First-principles data

| Crystal | Symmetry | Method | Volume per atom [Å³/atom] |
|---|---|---|---|
| ordered MgS0.75Te0.125Se0.125 | I-42m | DFT-LDA | 23.9 |
| Ba2Pd6SiAs | R-3m | GGA-PBEsol | 20.7 |